Zn<sub>3</sub>Pt<sub>3</sub>Ge<sub>2</sub> (space group Pm)
functional: r2SCAN meta-GGA
remark: doubtful: it relaxed to a cell whose proportions differ from the given one's by over 8%
V/N: 16 Å^3/atom

In2GaAl2Sb5 (space group Cm)
functional: r2SCAN meta-GGA
V/N: 32 Å^3/atom